DFT results

| crystal | symmetry | system | method | remark | ΔE_f [eV] |
|---|---|---|---|---|---|
| barium disilicide | P6/mmm | neutral S interstitial (S_i), supercell size: 36 atoms, chemical potential limit: Ba-rich | r2SCAN+SOC | doubtful: it includes the strain energy of another functional's geometry | 0.58 |